Computed values

A Ga atom (bonded to 5 O; 2.99 Å from the defect) at an O vacancy (charge +2; the missing O was bonded to 1 In and 2 Ga; nearest metals Ga at 1.7 Å, Ga at 2.0 Å, In at 2.5 Å, Ga at 3.0 Å and Ga at 3.0 Å) in amorphous In-Ga mixed oxide with a molar In-to-Ga ratio of 1:2 was studied in HSE06 on r²SCAN geometries (remark: such values missed their lab check; a learned potential made the glass), where its quadrupole coupling C_Q of ⁷¹Ga equals 9.0 MHz.

A Ga atom (bonded to 4 O; 2.75 Å from the defect) at interstitial H (charge -1; as a hydroxyl; nearest metals In at 2.4 Å, Ga at 2.4 Å, Ga at 2.5 Å, Ga at 2.8 Å and Ga at 3.1 Å) in amorphous In-Ga mixed oxide with a molar In-to-Ga ratio of 1:1 was studied in r²SCAN (remark: such values missed their lab check; a learned potential made the glass; it may ionize in a larger cell; metals trap two of the electrons, and in HSE06 such forms are almost never as stable as charge +1), where its quadrupole coupling C_Q of ⁷¹Ga equals 23.3 MHz and its field-gradient asymmetry η equals 0.68.

Within LAK on r²SCAN geometries, a Ga atom (bonded to 5 O; 3.34 Å from the defect) at interstitial H (charge +1; as a hydroxyl; nearest metals Ga at 2.4 Å, Ga at 2.5 Å, Ga at 2.9 Å, Ga at 3.0 Å and Ga at 3.0 Å) in amorphous Ga-Zn mixed oxide with a molar Ga-to-Zn ratio of 5:1 (remark: such values missed their lab check; a learned potential made the glass) is found to have a quadrupole coupling C_Q of ⁷¹Ga of 4.8 MHz.

Within r²SCAN, a Ga atom (bonded to 4 O; 2.99 Å from the defect) at an O vacancy holding one H (charge +1; as H on metal; the missing O was bonded to 1 Ga and 2 Zn; nearest metals Ga at 1.7 Å, Zn at 2.0 Å, Zn at 2.1 Å, Ga at 3.0 Å and Zn at 3.4 Å) in amorphous Ga-Zn mixed oxide with a molar Ga-to-Zn ratio of 1:2 (remark: such values missed their lab check; a learned potential made the glass) is found to have a quadrupole coupling C_Q of ⁷¹Ga of 7.9 MHz and a field-gradient asymmetry η of 0.81.